Simulation summary

crystal, case, method, remark, thermodynamically stable charge state across the entire band gap of Si [e]
B on Si's site near the interface of SiO2 on Si(001) (model 2), 8.0 Å into the Si from interface 1, HSE06, one site in one model; shallow levels aren't counted, -1